Computed values

Calculations on the (010) surface of Hf$_2$Br$_6$Cl (space group C2/m, No. 12) (against: TiO2) with band alignment (HSE06, as a correction to r2SCAN+rVV10) yield a HSE06 conduction band offset at the most stable surface relative to rutile TiO$_2$ of 0.61 eV, a VBO relative to rutile TiO$_2$ (HSE06, positive for a VBM below that of the rutile) of -2.88 eV and a lowest energy barrier for charge injection from rutile-phase TiO$_2$ with the HSE06 hybrid functional of -2.88 eV.